Q: What does r²SCAN+rVV10 give for a neutral F vacancy (site 2 of 2) in Rb3BiF6 [R3] (30-atom cell, from the pure elements)?
A: The defect formation enthalpy ΔHf is 5.19 eV.

Task: estimate the TM result for the neutral C interstitial (Cᵢ) in trigonal ZrV₃Mo₂N₆ [P3m1, #156] (48-atom cell, chemical potentials of the pure elements) (remark: doubtful: it includes the strain energy of another functional's geometry).
Answer: defect formation enthalpy ΔHf 4.74 eV

Q: What does WC give for a neutral vanadium-on-Li antisite defect (site 5 of 5) in monoclinic Li₃VF₆ (60-atom cell, chemical potentials of the pure elements) (remark: doubtful: it includes the strain energy of another functional's geometry)?
A: The defect formation enthalpy ΔHf is 2.92 eV.

Task: estimate the DFT-PBEsol result for the neutral Ca self-interstitial (Caᵢ) in tetragonal Ca₂Ag₅Zn₂ [P4/mmm, #123] (36-atom cell, chemical potentials of the pure elements).
Answer: defect formation enthalpy ΔHf 1.41 eV

Task: estimate the r²SCAN+SOC result for a neutral La vacancy defect (v_La) in monoclinic CaLaN₄ [C2, #5] (24-atom cell, chemical potentials of the pure elements) (remark: doubtful: it includes the strain energy of another functional's geometry).
Answer: defect formation enthalpy ΔHf 4.42 eV

Task: estimate the MACE-MPA-0 (machine-learned potential) result for a neutral Mn vacancy defect (v_Mn) (site 2 of 2) in rhombohedral CrMn₃S₆ [R3̄, #148] (30-atom cell, chemical potentials of the pure elements).
Answer: defect formation enthalpy ΔHf 1.98 eV

Q: What does DFT-HSE06 give for a neutral Co vacancy defect (v_Co) (site 2 of 2) in orthorhombic Sc₅Co₂Au [Fmmm, #69] (32-atom cell, chemical potentials of the pure elements) (remark: doubtful: it includes the strain energy of another functional's geometry)?
A: The defect formation enthalpy ΔHf is 0.37 eV.

Task: estimate the SevenNet-l3i5 (machine-learned potential) result for a neutral Fe vacancy in FeCo5Ga2 [I4/mmm] (32-atom cell, from the pure elements).
Answer: defect formation enthalpy ΔHf 1.80 eV

Q: What does DFT-r2SCAN give for a neutral W vacancy defect (v_W) (8-fold site) in tetragonal TaW₂Mo₄ [I4mm, #107] (35-atom cell, chemical potentials of the pure elements)?
A: The defect formation enthalpy ΔHf is 4.05 eV.

Task: estimate the DFT-r2SCAN result for a neutral Ni vacancy in La2Ni [C2/m] (30-atom cell, La-rich) (remark: doubtful: it includes the strain energy of another functional's geometry).
Answer: defect formation enthalpy ΔHf 0.16 eV

Q: What does PET-OMAD-S (machine-learned potential) give for a neutral N vacancy defect (v_N) (next to 3 Ti and 1 W) in trigonal TiWN₂ [P3m1, #156] (32-atom cell, chemical potentials of the pure elements)?
A: The defect formation enthalpy ΔHf is 2.27 eV.

Q: What does DFT-PBEsol give for a neutral Ag vacancy in Ca2Pd3Ag [R-3m] (24-atom cell, from the pure elements)?
A: The defect formation enthalpy ΔHf is 1.50 eV.